Simulation summary

Calculations on an O atom (neighbours In at 2.10 Å (which has 5 O), In at 2.12 Å (5 O), In at 2.13 Å (5 O); 2.85 Å from the defect) at an O vacancy (charge +2; the missing O was bonded to 1 In, 1 Ga and 1 Zn; nearest metals Zn at 2.3 Å, In at 2.6 Å, Ga at 2.7 Å, Zn at 3.2 Å and In at 3.4 Å) in amorphous InGaZnO$_4$ with r²SCAN with half a core hole (remark: such values missed their lab check; a learned potential made the glass) yield an O K-edge absorption onset shift relative to the same atom without the defect of 0.00 eV and a shift of the intensity-weighted mean energy of the O K-edge absorption vs. the same atom with the defect absent of 0.02 eV.
With LAK with a full core hole on r²SCAN geometries, we obtain for an O atom (of a hydroxyl; neighbours Zn at 1.97 Å (which has 5 O), In at 2.25 Å (6 O); H at 0.983 Å; 0.98 Å from the defect) at interstitial H (charge +1; as a hydroxyl; nearest metals Ga at 2.3 Å, Zn at 2.5 Å, In at 2.5 Å, Ga at 2.6 Å and Zn at 2.9 Å) in amorphous In-Ga-Zn oxide (In:Ga:Zn = 2:1:2) (remark: such values missed their lab check; a learned potential made the glass) an O K-edge absorption onset shift relative to the same atom without the defect of 1.84 eV and a shift of the intensity-weighted mean energy of the O K-edge absorption vs. the same atom with the defect absent of 0.90 eV.
With LAK with a full core hole on r²SCAN geometries, we obtain for an O atom (neighbours Ga at 1.80 Å (which has 4 O), Ga at 2.06 Å (6 O), In at 2.11 Å (5 O); 3.51 Å from the defect) at an O vacancy (charge 0; the missing O was bonded to 1 In, 1 Ga and 2 Zn; nearest metals Zn at 1.6 Å, Zn at 1.7 Å, In at 2.1 Å, Ga at 2.9 Å and Ga at 3.7 Å) in amorphous oxide with a metal composition of In:Ga:Zn = 1:1:2 (remark: such values missed their lab check; a learned potential made the glass; includes a lasting rearrangement of the glass) an O K-edge absorption onset shift relative to the same atom without the defect of -0.36 eV and a shift of the intensity-weighted mean energy of the O K-edge absorption vs. the same atom with the defect absent of -0.25 eV.
Calculations on the O atom (of those within 4 Å) whose 1s level changes most at an O vacancy (charge +2) in amorphous oxide of In and Ga in the atomic ratio 3:1 with LAK with a full core hole on r²SCAN geometries (remark: such values missed their lab check; a learned potential made the glass; some sites include a lasting rearrangement of the glass) yield an avg. O K-edge XAS ΔE$_{onset}$ (5 sites bonded to 2 In + 1 Ga, ref. same atom without defect) of -0.20 eV, an avg. O K-edge XAS ΔE$_{onset}$ (4 sites bonded to 3 In + 1 Ga, ref. same atom without defect) of -0.07 eV, a shift of the onset of the O K-edge absorption (relative to the same atom without the defect, mean over the 4 sites where it's bonded to 4 In) of -0.27 eV, a shift of the intensity-weighted mean energy of the oxygen K-edge absorption from the same atom's defect-free value, averaged across 16 sites of -0.08 eV, a lowest value over 16 sites of the oxygen K-edge X-ray absorption centroid shift, referenced to the same atom without the defect of -0.44 eV and an O K-edge absorption centroid shift relative to the same atom without the defect, maximum over 16 sites of 0.38 eV.
With r²SCAN with half a core hole, we obtain for an O atom (of a hydroxyl; neighbours Zn at 2.07 Å (which has 4 O), In at 2.22 Å (5 O); H at 0.998 Å; 1.0 Å from the defect) at interstitial H (charge +1; as a hydroxyl; nearest metals Zn at 2.5 Å, In at 2.6 Å, Ga at 2.7 Å, In at 2.8 Å and Zn at 2.9 Å) in amorphous oxide with a metal composition of In:Ga:Zn = 1:1:4 (remark: such values missed their lab check; a learned potential made the glass) an O K-edge absorption onset shift relative to the same atom without the defect of 1.35 eV and a shift of the intensity-weighted mean energy of the O K-edge absorption vs. the same atom with the defect absent of 1.04 eV.
With r²SCAN with half a core hole, we obtain for an O atom (neighbours Ga at 1.87 Å (which has 4 O), Zn at 2.01 Å (4 O), In at 2.09 Å (5 O); 2.37 Å from the defect) at an O vacancy (charge +2; the missing O was bonded to 2 In and 1 Zn; nearest metals Zn at 2.1 Å, In at 2.4 Å, In at 2.4 Å, Zn at 3.0 Å and In at 3.3 Å) in amorphous oxide with a metal composition of In:Ga:Zn = 5:1:6 (remark: such values missed their lab check; a learned potential made the glass; includes a lasting rearrangement of the glass) an O K-edge absorption onset shift relative to the same atom without the defect of -0.62 eV and a shift of the intensity-weighted mean energy of the O K-edge absorption vs. the same atom with the defect absent of -0.27 eV.
Calculations on an O atom (neighbours Zn at 2.06 Å (which has 4 O), Zn at 2.07 Å (5 O), In at 2.07 Å (5 O), In at 2.19 Å (5 O); 2.52 Å from the defect) at an O vacancy (charge +2; the missing O was bonded to 3 In and 1 Zn; nearest metals Zn at 2.1 Å, In at 2.4 Å, In at 2.6 Å, In at 2.7 Å and Zn at 2.8 Å) in amorphous oxide of In and Zn in the atomic ratio 1:1 with LAK with a full core hole on r²SCAN geometries (remark: such values missed their lab check; a learned potential made the glass) yield an O K-edge absorption onset shift relative to the same atom without the defect of -0.45 eV and a shift of the intensity-weighted mean energy of the O K-edge absorption vs. the same atom with the defect absent of -0.14 eV.
Calculations on an O atom (of a hydroxyl; neighbours Zn at 2.14 Å (which has 5 O), In at 2.15 Å (6 O), In at 2.57 Å (6 O); H at 0.979 Å; 0.98 Å from the defect) at interstitial H (charge +1; as a hydroxyl; nearest metals Zn at 2.4 Å, In at 2.5 Å, In at 2.7 Å, Ga at 3.0 Å and In at 3.0 Å) in amorphous oxide with a metal composition of In:Ga:Zn = 3:1:2 with r²SCAN with half a core hole (remark: such values missed their lab check; a learned potential made the glass) yield an O K-edge absorption onset shift relative to the same atom without the defect of 2.23 eV and a shift of the intensity-weighted mean energy of the O K-edge absorption vs. the same atom with the defect absent of 1.43 eV.